DFT results

Calculations on the Sr₂AuN (112̄0) surface in R3̄m (7.6 Å slab) with r²SCAN yield a calculated smallest direct gap of 0.651 eV.